Calculated properties

TiTaNb3C4 [No. 8] by HSE06 (remark: doubtful: it includes the strain energy of another functional's geometry) => formation energy referenced to the I4/m phases of TiNb4C4 and TiTa4C4 -1.775 meV/atom